Computed values

ωB97M-V/C-PCM//B3LYP-D4 with no outer waters gives [Pt(C$_{3}$H$_{4}$N$_{2}$)(H$_{2}$O)$_{3}$]²⁺ + C$_{3}$H$_{4}$N$_{2}$ ⇌ [Pt(C$_{3}$H$_{4}$N$_{2}$)$_{2}$(H$_{2}$O)$_{2}$]²⁺ + H$_{2}$O in water (ligand, in any protonation state: pyrazole) (remark: the same calculation in ωB97M-V/SMD missed its lab check) a log10 of the association constant at 25 °C of 14.2. HSE06 (relaxed in HSE06) predicts that one F atom replacing one O atom in amorphous Ga-Zn oxide (Ga:Zn atomic ratio 1:1) (O site originally coordinated by two Ga at 1.84 and 1.89 Å and one Zn at 1.91 Å) (remark: a learned potential made the glass; not checked against measurements; one site in one model; one of its charges may have a lower form; includes a lasting rearrangement of the glass) has a transition level (-1/+1) below E$_{c}$ of -0.11 eV. r²SCAN ΔSCF on r²SCAN+rVV10 geometries gives an O atom (bonded to Mo; accepting an H bond from N; one of 2 alike) of intact adsorbed MoO2Cl2 on aminated m-HfO$_{2}$(001) (3.8 μ-NH$_{2}$ nm⁻², 3.8 μ-OH nm⁻²) (adsorbed at a surface density of 0.95 × 10¹⁴ per cm²) (remark: not checked against measurements; the surface is metastable, as it has a lower form) a chemical shift ΔE$_{b}$ of the oxygen 1s binding energy relative to oxygen bonded to molybdenum in MoO$_{2}$Cl$_{2}$ vapour of -3.08 eV, a ΔBE_initial(O 1s) vs. O bonded to Mo in MoO$_{2}$Cl$_{2}$(g) of -1.58 eV and a core-hole screening part of the O 1s CLS relative to O bonded to Mo in an isolated MoO$_{2}$Cl$_{2}$ molecule of -1.50 eV. HSE06 gives zirconium-site nickel (NiZr) in m-ZrO$_{2}$ (charge +1, spin 1/2, about C1 symmetry, nucleus: Zr with 7 O at 2.03 to 2.47 Å, 2.47 Å from the atom with the most spin) (remark: hardly checked against measurements for such a metal; a lower, rearranged state exists; the isotropic part is numerically unsure by about 3 MHz; the isotropic part lacks core polarization) a ⁹¹Zr isotropic hyperfine coupling constant of 6.49 MHz. r²SCAN+rVV10 predicts that the etch step (*N)3Si(OH) + H2O(g) → (*N)2Si(OH)2 + *NH (H2O breaking the Si-N back bond, with a neighbouring group of the surface as the proton's relay) on amorphous Si$_{3}$N$_{4}$ with NH$_{2}$ and NH surface densities of 4.3 and 4.3 nm⁻² (attack on the 1.73 Å bond of the Si with pre-reaction bonds to O (1.65 Å) and N (1.73, 1.78, 1.79 Å), in a cell of 1.16 nm²) (remark: its edge-sharing tetrahedra may be unusually reactive; one patch of a glass that a learned potential made; one site of one small amorphous model; the surface is metastable, as it has a lower form) has a final-state length of the newly formed Si–O bond of 1.68 Å, a d(N–H), shorter of the two new bonds, product of 1.01 Å and a length of the new N-H bond in the product, longer of two of 1.02 Å. RPBE gives diffusion of the pair of substitutional W and a vacancy on Si sites along the (110) twin boundary in MnP-type NiSi (remark: not checked against measurements; a path might leave an antisite behind; may depend on the cell's width) a migration activation energy E$_{a}$,m parallel to [001] of 1.42 eV, a migration activation energy E$_{a}$,m parallel to [1$\bar{1}$0] of 1.42 eV, a lowest activation energy for migration along the boundary minus that in the bulk of 0.26 eV and a migration barrier in the easiest direction minus the bulk's, plus the segregation energy of -1.40 eV. HSE06 (partly with r²SCAN force constants) + T-matrix and Boltzmann transport predicts that germanium-site cobalt (CoGe) in zinc-blende GeSi in F$\bar{4}$3m, no. 216 (ordered approximant, 1×10²⁶ neutral defects/m³, unpaired electrons per defect: 1) (remark: the same calculation in r2SCAN missed its lab check; leaves out scattering by the defect's spin or reorientation; rough, as its electronic state depends on the k-points; the real, disordered material conducts heat much less well) has a κ$_{L}$ at 200 K of 41.4 W/(m K), a κ$_{L}$ at 400 K of 28.2 W/(m K) and a κ$_{L}$ at 600 K of 22.6 W/(m K). rev-vdW-DF2 predicts that Zr_Mo in the first atomic plane of stepped Mo(321) has a Zr z-coordinate relative to the top atoms of the clean slab (positive towards vacuum) of 0.31 Å, a Δr(Zr) relative to the lattice site of 0.32 Å, a nearest-neighbor Zr–Mo distance of 2.77 Å, an atoms-in-molecules (AIM) charge of zirconium of 0.80 e and a maximum host-atom displacement of 0.05 Å. RPBE//rev-vdW-DF2 predicts that *SiHN(C(CH$_{3}$)(NCH$_{3}$))(CH$_{3}$) → *Me-amd + *SiH over Co(0001) (Me-amd: N,N'-dimethylacetamidinate) has an activation energy (E$_{a}$) relative to the adsorbed reactant state of 0.25 eV. ωB97X-D3(BJ) gives the transition state of the gas-phase protolysis MoH2Cp2 + (CH3)3CNH2 → MoH((CH3)3CNH)Cp2 + H2 (S = 0 pathway) an imag. freq. (abs. value) of 519 cm-1 and a Hirshfeld charge of the first reactant fragment of -0.13 e. r2SCAN predicts that an In atom (bonded to 6 O; 3.72 Å from the defect) at an O vacancy (charge 0; the missing O was bonded to 4 In; nearest metals In at 1.7 Å, In at 2.2 Å, In at 2.4 Å, In at 2.8 Å and In at 3.3 Å) in a-In-Ga-O (cation ratio In:Ga = 3:1) (remark: not checked against measurements; a learned potential made the glass; it may ionize in a larger cell; with the core hole its sign may differ) has an initial-state indium 1s core-electron binding energy minus its mean value in the film without defects of -0.02 eV and an initial-state In 1s core-level shift (CLS) from the same atom's binding energy in the pristine structure of 0.06 eV. r²SCAN ΔSCF on r²SCAN+rVV10 geometries predicts that a surface O atom (bonded to H and 3 Zn; donating an H bond to O; 1.7 Å below the adsorbate-free surface's top heavy atom) beside reacted HCOOH (split into CHO2 (on Zn) and H (on O)) on hydroxylated wurtzite ZnO(10-10), with 3.0 terminal OH, 3.0 bridging OH and 3.0 H2O per nm² (coverage 0.75 per nm²) (remark: other products may be lower) has an O 1s core ionization energy (relative to the vacuum level of the surface with no adsorbate, calibrated using one experimental peak) of 536.49 eV, an E$_{B}$(O 1s) − E$_{B}$(substrate O 1s) of 1.54 eV, an O 1s core-level shift excluding final-state screening, relative to the same line of the substrate of 0.74 eV and a final-state component of the O 1s CLS (referenced to the substrate line) of 0.80 eV. rev-vdW-DF2 gives the band of the O-H stretch of OH bonded to Si (one mode per cell) at the reacting site after the step O-H* + O-Ru(EtCp)* → (O)2Ru* + EtCpH (earlier: Ru(EtCp)(dmpd) binds at O-H and loses dmpd as Hdmpd; dmpd = 2,4-dimethylpentadienyl) on amorphous SiO2 with 4.1 OH per nm² (1.5 nm² cell) (remark: one small patch, and a learned potential made the glass; the product may have lower forms) a mean length of the bonds involved in the stretch of 0.972 Å. HSE06 on r²SCAN geometries predicts that an In atom (bonded to 6 O at 2.08 to 2.33 Å) in amorphous multicomponent oxide with In, Ga and Zn cations in a mole ratio of 10:1:1 (melt-quench model no. 5, without defects) (remark: such values missed their lab check, which had only other elements; a learned potential made the glass) has a C_Q(¹¹⁵In) of 115 MHz. r²SCAN+rVV10 gives OH-covered Si(111), one OH per surface Si, after OH→F exchange of 7.8 groups per nm² (1.15 nm² supercell) (remark: this method missed its lab check on level shifts) a modification-induced vacuum level shift, measured against the potential deep inside the slab of 2.27 eV. rev-vdW-DF2 with spin-orbit coupling gives 6-layer MoS$_{2}$ stacked AbA BcB AbA BcB CaC AbA from bottom to top (anion positions in capital letters, lowest atomic plane first) (remark: not checked against measurements) a layer-projected weight of the valence band maximum (VBM) on layer 6 from the bottom of 16 %, an E$_{CBM}$(0.56 Γ→K) − E$_{vac}$ (top side) of -4.754 eV, a CBM weight on layer 1 from the bottom of 10 %, a CBM weight on layer 2 from the bottom of 22 %, a CBM weight on layer 3 from the bottom of 39 % and a CBM weight on layer 4 from the bottom of 21 %. r²SCAN+rVV10 gives the reaction 1/2 N2(g) → N(surface) on initially bare W(110), after adsorbing 14.2 N per nm² (0.85 nm² cell) (remark: this method missed its lab check; a rebuilt layer, which a real surface needn't reach) a coverage-averaged reaction energy, 0 → this coverage of -1.51 eV and a mean energy change of the reaction on going from 10.6 nm⁻² to this coverage of -0.85 eV. PBEsol ΔSCF on r²SCAN geometries predicts that an O atom (bonded to 1 Ti at 2.01 Å and 2 Hf at 2.02 to 2.16 Å; 2.8 Å from the defect's centre; 2.2 Å into the amorphous HfO2 from the electrode's outer plane) at C on O's site (0.4 Å outside the electrode's outer plane) in a stack of HfO$_{2}$ (amorphous) contacted on both sides by Ti$_{3}$AlC(001) (remark: atoms' shifts narrowly missed their lab check; one small model of the interface; includes a wider rearrangement of the stack; atoms move off their sites; the stack's own moments are left out; the oxide's binding energies are probably too high) has an O 1s BE (vs. E$_{F}$, calibrated to one measured line) of 530.89 eV. r2SCAN gives a defect pair of magnesium-site scandium and an oxygen monovacancy (ScMg–VO) in rock-salt MgO (most stable geometry for each charge state) (remark: the pair may not be bound; not checked against measurements) a V$_{rel}$ (q = +2, E$_{F}$ = VBM) of 8.7 Å³ and a ΔV$_{rel}$ (q = +2, E$_{F}$ = E$_{C}$) of 28.3 Å³. TASK on r²SCAN geometries predicts that gallium-doped cubic ZnS (space group F-43m), 1.56% Zn-site substitution, 4.0×10²⁰ cm⁻³ (neutral dopants arranged periodically, fixed undoped r2SCAN cell, without spin-orbit interaction) (remark: not checked against measurements) has an E$_{V}$(doped) − E$_{V}$(undoped) with the host cores aligned of -0.007 eV, a band-unfolding weight of the VBM state of 100 %, a VBM weight on Ga of 0.1 % and a difference in valence band edge energy between spin channels (minority minus majority) of 0.007 eV. harmonic transition-state theory on r²SCAN+rVV10//rev-vdW-DF2 gives the reaction SiH2CH3* → SiHCH3* + H* on Mo/Si-terminated tetragonal MoSi2(110) (remark: the same calculation in rev-vdW-DF2 missed its lab check on barriers) a log10 k$_{fwd}$ (s⁻¹) at 200 °C of 11.4, a log10 k$_{fwd}$ (s⁻¹) at 300 °C of 11.7, a log10 k$_{fwd}$ (s⁻¹) at 400 °C of 11.9 and a base-10 logarithm of the per-site reverse rate constant in s⁻¹ at 300 °C and unit coverages of 7.4. r2SCAN gives a defect pair of hafnium-site tantalum and interstitial oxygen (Ta$_\text{Hf}$–O$_\text{i}$) in HfZrO$_{4}$ in Pc, no. 7 (polar orthorhombic, layer-by-layer Hf/Zr ordering on (001), defect charge -1) a net Bader charge of one oxygen atom located 2.9 Å from the centre of the defect of -1.32 e, an average Bader charge of 2 O atoms 3.0 Å from the defect center of -1.31 e, a net Bader charge of one zirconium atom located 3.0 Å from the centre of the defect of 2.67 e, a net Bader charge of one oxygen atom located 3.3 Å from the centre of the defect of -1.28 e, an average Bader charge of 3 O atoms 3.4 Å from the defect center of -1.34 e and a net Bader charge of one hafnium atom located 3.8 Å from the centre of the defect of 2.65 e. r²SCAN on r²SCAN+rVV10 geometries predicts that the adsorbed product of the step O-H* + O-Zr(NMe2)3* → (O)2Zr(NMe2)2* + HNMe2 (earlier: Zr(NMe2)4 binds at O-H and loses NMe2 as HNMe2) on hydroxylated hexagonal La2O3(0001), with 10.0 OH per nm² (coverage 0.83 per nm²) (remark: one of several forms of this termination; the surface is metastable, as it has a lower form; the product may have lower forms) has a change in the vacuum energy level from the adsorbate-free to the adsorbate-covered surface of 0.70 eV. r2SCAN gives an In atom (bonded to 6 O; 3.93 Å from the defect) at an O vacancy (charge 0; the missing O was bonded to 3 In; nearest metals In at 1.7 Å, In at 2.1 Å, In at 3.4 Å, In at 3.6 Å and In at 3.8 Å) in a-In-Zn-O (cation ratio In:Zn = 2:1) (remark: such values missed their lab check, which had only other elements; a learned potential made the glass; it may ionize in a larger cell) a C_Q(¹¹⁵In) of -191 MHz and a quadrupolar asymmetry of 0.82. CCSD(T)//ωB97X-D3(BJ) gives the gas-phase ion-pair formation e⁻ + SiF3(NHtBu) → SiF3⁻ + NHtBu⁺ (rearranged) + e⁻ (remark: not checked against measurements) a minimum energy thermochemically required for the reaction at 0 K of 7.58 eV. r2SCAN gives Mo at the coherent interface of Ir(111) with Ru(0001) (most stable site, one solute atom per 0.77 nm², matched at 1:1 surface cells, rotated by 0°, Ru strained by 0.5% and 0.5%) (remark: an idealized interface, with no sites tried inside the Ru) a distance between the molybdenum solute and its closest iridium neighbor of 2.69 Å, a net atomic charge of the Mo solute (Bader) of 1.21 e and a Voronoi atomic volume of segregated Mo of 14.0 Å³. r2SCAN predicts that an In atom (neighbours O at 2.00, 2.11, 2.23 and 2.38 Å; H at 2.08 Å; nearest metal Zn at 2.88 Å; 2.03 Å from the defect) at an O vacancy holding one H (charge 0; as H on metal; the missing O was bonded to 3 In; nearest metals In at 2.0 Å, In at 2.0 Å, In at 2.3 Å, Zn at 2.8 Å and Zn at 3.0 Å) in amorphous multicomponent oxide with In, Ga and Zn cations in a mole ratio of 4:2:3 (remark: not checked against measurements; a learned potential made the glass; it may ionize in a larger cell; this method's Ga and In couplings were 30 to 70% too small in two measured radicals; the isotropic part lacks core polarization; this form is never the stable one in HSE06) has an isotropic hyperfine constant A$_{iso}$ of ¹¹⁵In of 302 MHz, a principal ¹¹⁵In hyperfine coupling constant of least magnitude of 263 MHz, a principal ¹¹⁵In hyperfine coupling constant of intermediate magnitude of 274 MHz and a principal ¹¹⁵In hyperfine coupling constant of greatest magnitude of 370 MHz. harmonic transition-state theory on RPBE//rev-vdW-DF2 gives the surface reaction O$_{2}$(ad) → 2 O(ad) on Rh(211) with coadsorbed CH$_{2}$CHCH$_{2}$ (2.8 nm⁻²) (supercell area of 1.07 nm²) (remark: any barrier to entering the layer is left out) a base-10 logarithm of the reaction probability per incident gas molecule at 300 °C, if not blocked by the layer of 0.0. RPBE//rev-vdW-DF2 gives the reaction Si2Cl6* → 2 SiCl3* on Si-terminated NbSi2(10-12) precovered with 3.9 Si per nm² (1.53 nm² cell) (remark: the search may have missed a lower arrangement of the layer; DFT didn't follow the whole path; the reactant is unbound in this method, so this means little) an activation energy (E$_{a}$) relative to the adsorbed reactant state of 0.62 eV. DD-PBE0 on HSE06 geometries gives Pd on Ga's site in zinc-blende GaP in F-43m (charge 0, spin 3/2, about Td symmetry, nucleus: Ga with 4 P at 2.36 to 2.37 Å, 3.84 Å from the atom with the most spin, mean of 12 alike) (remark: the ground state is unsure) a site spin magnetisation (Voronoi-cell integration) of 0.021 electrons. rev-vdW-DF2 on r²SCAN+rVV10 geometries gives one H2O molecule in amorphous-phase TiSi$_{2}$O$_{6}$ (at one cell's bottleneck, in a ring of 5 Ti, 7 Si and 12 O atoms, centred 1.82 Å from the nearest atom of the undisturbed glass, closest contact H to O 2.02 Å) (remark: not checked against measurements; a learned potential made the glass; one of the path's saddles is unconfirmed, so the barrier may be too low; a lower path may be missing) a bottleneck energy of the easiest permeation path through the glass, relative to the permeant in vacuum of -0.04 eV and an E$_{a}$ for diffusion (highest transition state on the easiest route through the glass vs. the most stable site) of 0.91 eV. ωB97M-V/SMD//B3LYP-D4 with no outer waters gives the aqueous conversion of [Pt(CH3N5)(OH)4(H2O)] (octahedral, singlet, ligand bound by 1 ring N, protonated at ring N) to [Pt(CH2N5)(OH)3(H2O)2] (octahedral, singlet, ligand bound by 1 ring N) (balanced by liquid water; ligand, in any protonation state: 5-aminotetrazolate) (remark: not checked against measurements) a ΔG° at 25 °C of 3.7 kJ/mol.